DFT results

r²SCAN+rVV10 predicts that SiH2 adsorbate on the clean (0001) surface of cobalt (molecular adsorption, coverage 1.19 nm⁻²) has a shortest bond from adsorbate Si to surface Co of 2.21 Å, a shortest bond from adsorbate H to surface Co of 1.60 Å and a largest change in Si-H bond length on adsorption of 0.196 Å.

rev-vdW-DF2 predicts that SiCl2F* on Co/Si-terminated CoSi(100) has a shortest bond from adsorbate Si to surface Co of 2.22 Å, a shortest bond from adsorbate Cl to surface Co of 2.38 Å, a F-Si bond length within the adsorbate of 1.61 Å and a longest Si-Cl bond length within the adsorbate of 2.27 Å.

rev-vdW-DF2 predicts that SiF2I adsorbate on CoSi2(111), Si-terminated has a shortest bond from adsorbate Si to surface Co of 2.28 Å, a shortest bond from adsorbate Si to surface Si of 2.89 Å, a F-Si bond length within the adsorbate of 1.62 Å and a Si-I bond length within the adsorbate of 2.51 Å.